Within PBE0-D3(BJ)/SMD//B3LYP-D4, the aqueous cleavage of the Si-N bond of Si(OH)3-NHSiH3 (a cluster model of silicon nitride) by HF (1 further explicit water, etchant at 1 mol/L, associative path) (remark: this method missed its lab check) is found to have a Gibbs energy of the reactant complex relative to the separated reactants (25 °C) of 19.0 kJ/mol, a Gibbs energy of the first transition state relative to the separated reactants (Si-F forms, 25 °C) of 63.7 kJ/mol, a Gibbs energy of the intermediate relative to the separated reactants (adduct, 25 °C) of -12.3 kJ/mol, a Gibbs energy of the second transition state relative to the separated reactants (Si-N breaks, 25 °C) of -5.9 kJ/mol and a Gibbs energy of the product complex relative to the separated reactants (25 °C) of -38.3 kJ/mol.
Within HSE06-D3(BJ)//r2SCAN+rVV10, the ligand transfer F* + AlCl(CH3)2 → Cl* + AlF(CH3)2, which hands Cl to a top Ga atom (originally bonded to 5 F; already with 1 Cl in place of as many F) on GaF3(01-12) at its fivefold site (2.01 nm² cell) (remark: r2SCAN+rVV10 missed its lab check on barriers; a higher saddle may lie on the way; no saddle was found; other bonds change too; the ligand ends on another atom) is found to have an activation barrier (from the start of the path) of 1.67 eV.
Within RPBE//r2SCAN+rVV10, the reaction Al* + F* + HBr(g) → AlBr* + HF(g) at a top Al atom (originally bonded to 6 F) on six-coordinate site of α-AlF3(01-12) (surface area of 1.92 nm² per cell) (remark: not checked against measurements) is found to have a reaction energy of the ligand's uptake of 0.48 eV.
Within r2SCAN on HSE06 geometries, an Y-on-Al substitution neighboring a Ti-on-Al substitution (Y(Al)–Ti(Al)) in wurtzite AlN (charge -1, spin 1, about Cs symmetry, nucleus: Al with 4 N at 1.85 to 1.92 Å, 2.87 Å from the atom with the most spin, mean of 2 alike) (remark: the isotropic part lacks core polarization) is found to have an isotropic ²⁷Al hyperfine coupling a of 6.04 MHz and an axial ²⁷Al hyperfine coupling b (A∥ = a + 2b) of 0.41 MHz.
An O atom (neighbours Ga at 1.81 Å (which has 4 O), Zn at 1.91 Å (4 O), Zn at 1.96 Å (4 O); 2.28 Å from the defect) at an O vacancy (charge +2; the missing O was bonded to 2 Ga and 1 Zn; nearest metals Ga at 2.0 Å, Ga at 2.1 Å, Zn at 2.1 Å, Ga at 2.2 Å and Ga at 3.2 Å) in amorphous gallium-zinc oxide (1:1 Ga:Zn) was studied in r2SCAN with half a core hole (remark: such values missed their lab check; a learned potential made the glass; includes a lasting rearrangement of the glass), where its shift of the onset of the O K-edge absorption (relative to the same atom without the defect) equals -0.99 eV and its shift of the centroid of the O K-edge absorption (relative to the same atom without the defect) equals 0.05 eV.
Within HSE06-D3(BJ)//r2SCAN+rVV10 with a ωB97M-V cluster correction, the reaction O-H* + WCl6 → O-WCl5* + HCl (first ligand exchange) on α-cristobalite SiO2(101) surface with 4.9 single silanol groups/nm² (in-plane supercell area of 1.63 nm²) (remark: not checked against measurements) is found to have an adsorption energy before reaction (negative if bound) of -0.64 eV, a reaction energy (from the separated reactants to the separated products) of -0.93 eV, a reaction energy (from the separated reactants to the adsorbed products, before desorption) of -1.14 eV and a desorption energy of the gaseous product of 0.21 eV.
Within hybrid DFT (HSE06), a Zr-on-Hf substitution neighboring a Sc-on-Hf substitution (Zr(Hf)–Sc(Hf)) in ferroelectric orthorhombic HfO2 (charge 0, spin 1/2, about C1 symmetry, nucleus: O with 1 Sc at 2.16 Å and 2 Hf at 2.24 to 2.25 Å, with the most spin) (remark: the electron may be partly the host's own) is found to have a principal ¹⁷O hyperfine value (smallest in size) of 75.2 MHz, a principal ¹⁷O hyperfine value (middle in size) of 76.2 MHz, a principal ¹⁷O hyperfine value (largest in size) of -294 MHz and a core-polarization part of the isotropic ¹⁷O hyperfine coupling of 105 MHz.
Within LAK with a full core hole on r2SCAN geometries, the mean spectrum of 8 random O atoms in amorphous In-Ga-Zn-O (In:Ga:Zn = 1:3:2) (melt-quench model no. 8, without defects, 1 eV smearing, energy calibration from the experimental ZnO peak position) (remark: not checked against measurements; a learned potential made the glass) is found to have a peak cross-section of the O K-edge absorption (1st of 3 peaks) of 1.04 Mb, a peak cross-section of the O K-edge absorption (2nd of 3 peaks) of 0.88 Mb and a peak cross-section of the O K-edge absorption (3rd of 3 peaks) of 0.36 Mb.
atomic O adsorbed on Al-terminated D023-ZrAl3(110) was studied in optB88-vdW//rev-vdW-DF2 (remark: the same calculation in rev-vdW-DF2 missed its lab check), where its formation energy (against H2O(g) and H2(g)) equals -2.05 eV.
Within r2SCAN+rVV10 on r2SCAN geometries, Cu_i in amorphous HfO2 (+1 charge state, average over supercells) (remark: not checked against measurements; a learned potential made the glass; a lower path may be missing) is found to have a barrier to migrate 10 Å from its lowest site of 2.12 eV.
Within r2SCAN+rVV10, Ba-alloyed RP Sr4Ti3O10 (4 Sr → Ba per 2 f.u.) (lowest arrangement found, stress-free, space group Fmm2, the ideal Ruddlesden-Popper cell's axes a ≤ b) (remark: not checked against measurements; functionals disagree on whether it's polar; the cell is polar, so this may be a frozen ferroelectric's response; includes local shifts around the defects) is found to have an ionic polarization from formal charges of 8.2 μC/cm².
rearranged bare β-Si3N4(0001) after chlorine adsorption to a coverage of 4.0 nm⁻² (surface area of 1.50 nm² per cell) was studied in r2SCAN+rVV10 (remark: a rebuilt layer, which a real surface needn't reach; from a provisional projection), where its mean ICOHP of the intact back bonds to N before the modification (surface Si bonded to 1 Cl of the added atoms) equals -8.48 eV and its mean ICOHP of the intact back bonds to N after the modification (surface Si bonded to 1 Cl of the added atoms) equals -7.96 eV.
Within TASK, Ga vacancy near the pseudomorphic In0.5Ga0.5As/InP(001) interface (8.1-Å depth into In0.5Ga0.5As relative to interface 1, bonded to 4 As atoms) (remark: one site in one model; one charge is only metastable; the defect moves or rebonds away from this site; the same calculation in HSE06 missed its lab check) is found to have a transition level above valence band of In0.5Ga0.5As (+3/+2) of -0.07 eV.
The recoil ejection of AlF2 from the surface of rearranged form of amorphous Al2O3 with F, then modified (O replaced by 2 F: 0.9 per nm²) (single trajectory, recoil energy 15.64 eV, whole AlF2 group kicked along the outward surface normal, 2 Al–O bonds to the surface, group's Al atom 1.32 Å below the topmost atom, 1.11 nm² cell, 0 K) was studied in r2SCAN molecular dynamics (remark: a learned potential made the glass), where its kinetic energy of the AlF2 along the normal (at 7.93 fs) equals 14.54 eV, its kinetic energy of the AlF2 along the normal (at 16 fs) equals 12.73 eV, its kinetic energy of the AlF2 along the normal (at 24.36 fs) equals 10.98 eV, its kinetic energy of the AlF2 along the normal (at 33.17 fs) equals 9.33 eV, its kinetic energy of the AlF2 along the normal (at 42.67 fs) equals 7.68 eV and its kinetic energy of the AlF2 along the normal (at 55.31 fs) equals 5.55 eV.
Within r2SCAN with semicore states, a Ga atom (bonded to 5 O at 1.85 to 2.06 Å) in non-crystalline Ga2O3 (defect-free, melt-quenched sample 6) (remark: such values missed their lab check; a learned potential made the glass) is found to have a quadrupole coupling C_Q of ⁷¹Ga of -11.8 MHz.
MgZnO2 in space group Pmc2₁ with 3.12% Sb substitution on the Mg sublattice, 6.6×10²⁰ cm⁻³ (non-SOC calculation, ordered alloy host at its undoped r2SCAN lattice constants, periodic neutral impurity array) was studied in LAK on r2SCAN geometries (remark: not checked against measurements), where its Fermi level above the conduction band edge (undoped host with as many electrons in jellium) equals 0.741 eV.
Within RPBE//r2SCAN+rVV10, Si(110):H, one H on each top Si atom, after substituting I for 4.8 H per nm² (surface area of 1.25 nm² per cell) (remark: r2SCAN+rVV10 missed its lab check on level shifts) is found to have a shift of the vacuum level from the unmodified surface (against the potential deep in the slab) of 0.46 eV.
Within LAK on r2SCAN geometries, an O atom (bonded to 1 In, 1 Ga and 2 Zn; 2.82 Å from the defect) at interstitial H (charge -1; as H on metal; nearest metals Zn at 1.7 Å, Zn at 1.7 Å, Zn at 2.5 Å, Zn at 2.7 Å and In at 3.0 Å) in amorphous In-Ga-Zn-O (In:Ga:Zn = 2:1:3) (remark: such values missed their lab check; a learned potential made the glass; usually not the lowest form at this charge; includes a lasting rearrangement of the glass) is found to have a quadrupole coupling C_Q of ¹⁷O of 1.72 MHz.
An O atom (bonded to 3 In and 1 Ga; 2.26 Å from the defect) at interstitial H (charge -1; as a hydroxyl; nearest metals In at 2.4 Å, Ga at 2.6 Å, In at 2.6 Å, In at 2.7 Å and In at 2.8 Å) in amorphous indium-gallium oxide (3:1 In:Ga) was studied in DFT (r2SCAN) (remark: such values missed their lab check; a learned potential made the glass; it may ionize in a larger cell; metals trap two of the electrons, and in HSE06 such forms are almost never as stable as charge +1), where its quadrupole coupling C_Q of ¹⁷O equals -1.45 MHz and its field-gradient asymmetry η equals 0.81.
the cleavage of the Si–O bond by H3PO4 in water for the Si(OH)F2-OSiH3 cluster model of SiO2 (microsolvated with 1 extra H2O, 1 mol·L⁻¹ etchant, associative (via adduct)) was studied in LC-ωPBE-D3(BJ)/SMD//B3LYP-D4 (remark: this method missed its lab check; in ωB97M-V/SMD it lies below a neighboring minimum, so is no barrier from that side), where its Gibbs energy of the first transition state relative to the separated reactants (Si-O forms, 25 °C) equals 30.1 kJ/mol and its Gibbs energy of the second transition state relative to the separated reactants (H transfer, 25 °C) equals 46.2 kJ/mol.
cubic SrTiO3 (Pm-3m) with La at 6.25% of the Sr positions and a dopant density of 1.0 × 10²¹ /cm³ (periodically repeated neutral dopants, lattice constants fixed at the undoped r2SCAN values, no SOC) was studied in HSE06 on r2SCAN geometries (remark: not checked against measurements; forms that distort the whole host were lower), where its Fermi level above the conduction band edge equals 0.177 eV.
Within ωB97M-V//ωB97X-D3(BJ), gaseous CoCp(SMe2)⁺ (quartet, cation of: (cyclopentadienyl)(dimethyl sulfide)cobalt) (remark: the doublet is spin-contaminated, so the true gap may differ much) is found to have an electronic energy of the doublet relative to the quartet of 0.50 eV.
Within optB88-vdW//rev-vdW-DF2, adsorbed MoBr2 on the Mo–Si-terminated t-MoSi2(110) surface (t = tetragonal) (remark: the same calculation in rev-vdW-DF2 missed its lab check) is found to have a formation energy (against Mo(s), HBr(g) and H2(g)) of -2.74 eV.
the reaction Ir(acac)(CO)2* + H* → Ir(CO)2* + Hacac* on Ir(211) precovered with 5.5 H per nm² (1.82 nm² cell, Hacac: acetylacetone (enol), acac: acetylacetonate) was studied in rev-vdW-DF2 (remark: this method missed its lab check on clean surfaces' barriers; an adsorbed state may be short-lived; the barrier may be too low, as DFT didn't follow the whole path; DFT didn't follow the whole path), where its activation barrier from the separately adsorbed reactants equals 1.01 eV.
Within HSE06-D3(BJ)//r2SCAN+rVV10, the etch step (*Ge)GeH2F → *GeF + GeH2(g) (GeH2 leaving) on (111)-oriented germanium in which every top surface atom carries one H atom (simulation cell of 1.25 nm²) (remark: r2SCAN+rVV10 missed its lab check on barriers; the products lie above the transition state; the saddle covers only part of the step) is found to have an activation barrier of 1.72 eV and an overall barrier (largest rise from any state to a later one, desorption included) of 2.47 eV.
MgZnO2:In (space group Pmc2₁) with In substituting 6.25% of Zn, [In_Zn] = 1.3×10²¹ cm⁻³ (non-SOC calculation, ordered alloy host at its undoped r2SCAN lattice constants, periodic neutral impurity array) was studied in DFT (r2SCAN) (remark: the same calculation in HSE06 missed its lab check), where its Fermi level above the valence band edge equals 3.471 eV, its rise of the absorption edge equals 0.826 eV, its optical effective mass of the electrons equals 0.521 m_e and its unscreened plasma energy equals 1.87 eV.
O migration by the interstitial mechanism in TiTaN2 (I41/amd) (on the way O takes a site of N and pushes that atom out) was studied in PBEsol on rescaled r2SCAN geometries (remark: not checked against measurements; the real crystal is probably full of vacancies, unlike this ideal one), where its migration barrier for diffusion in three dimensions (without zero-point energy) equals 1.58 eV and its migration barrier for diffusion in three dimensions (with zero-point energy from r2SCAN) equals 1.56 eV.
Within harmonic transition-state theory on r2SCAN+rVV10//rev-vdW-DF2, Si2H6(ad) → SiH3SiH2(ad) + H(ad) on Co/Si-terminated CoSi(100) precovered with 8.5 × 10¹⁴ Cl atoms/cm² (in-plane cell area 1.17 nm²) (remark: the same calculation in rev-vdW-DF2 missed its lab check on clean surfaces' barriers; the layer rearranges into a higher form than its reference, and a lower one may exist; the slab's lower magnetic state isn't used) is found to have a log10 of the reaction probability per collision from the gas (300 °C, if the layer doesn't block it) of -9.7.
Within r2SCAN ΔSCF, a Nb-on-Zr substitution neighboring a Ca-on-Zr substitution (Nb(Zr)–Ca(Zr)) in monoclinic ZrO2 (charge -1, atom: Nb with 7 O at 1.85 to 2.27 Å, part of the defect) (remark: such values missed their lab check, which had only other elements) is found to have a core-level Nb 3d binding-energy shift (relative to Nb on Zr's site at charge +1) of -0.50 eV, an initial-state part of the Nb 3d shift (relative to Nb on Zr's site at charge +1) of -0.55 eV and a final-state (screening) part of the Nb 3d shift (relative to Nb on Zr's site at charge +1) of 0.05 eV.
Within DFT (PBEsol), random substitution of nickel by copper in cubic AlNi (Pm-3m, No. 221) (c = 6.1/100 per lattice site, or 12% relative to Ni sites only) is found to have a density of states at the Fermi level of 0.36 states/(eV atom).
Within hybrid DFT (HSE06), Al on Si's site in ZrSiO4 (I41/amd) (charge +1, spin 1, about C2 symmetry, nucleus: Zr with 8 O at 2.06 to 2.30 Å, 2.22 Å from the atom with the most spin, mean of 2 alike) (remark: a lower, rearranged state exists) is found to have a net spin on the atom (in its Voronoi cell) of -0.011 electrons, a net s spin on the atom (in its PAW sphere) of -0.002 electrons, a net p spin on the atom (in its PAW sphere) of -0.001 electrons and a net d spin on the atom (in its PAW sphere) of -0.008 electrons.
layered hexagonal (held flat) ZnO with Sn on 2.08% of the cation sites and compensating vacancies on 2.08% of the cation sites (stress-free, one quasi-random Zn46SnO48 cell) was studied in r2SCAN+rVV10, where its volume per cation site equals 22.54 Å³ and its c/a ratio equals 1.312.